DFT results

B3LYP-D4/C-PCM predicts that aqueous Si(CH=CH2)(CH3)2-OSiH3 (pre-attack state, target bond denoted by the dash) has a r(Si–O_leaving) of 1.665 Å.
r2SCAN on r2SCAN+rVV10 geometries predicts that a free-standing Hf0.5Zr0.5O2 slab (parent phase: polar orthorhombic Pca21, orientation: (111), cation layers: 6) (polar axis c, Hf and Zr in alternate planes, with 1 × (OH⁻ added on the positive face and H⁺ added on the negative face), doped with 1 Ti for Hf per 45 Å² cell, dopants in the outermost cation layer at the polarization's negative face) (remark: not checked against measurements) has a solution energy relative to rutile TiO2 and monoclinic HfO2 of 0.100 eV per Ti.